DFT results

Compound, Case, Method, Remark, Formation energy of the initial state from the neutral site and gas-phase HF [eV], ΔE_TS vs. neutral site + HF(g) [eV], "Final-state energy, E_FS, with the bare neutral site and HF in the gas phase as the energy zero [eV]"
regular Hf–O bond near the interface of orthorhombic-phase HfO2(100) on amorphous SiO2, "0.6 Å into the orthorhombic HfO2 from interface 1, total charge 0, reaction: Hf-O + HF → Hf-F + H-O", r²SCAN+rVV10, one path at one site in one model; not checked against measurements, -0.72, -0.29, -0.76